Simulation summary

crystal, symmetry, functional, remark, net moment [μB/atom]
PrCd2, P6/mmm, r2SCAN, 4f moments left out, 0.0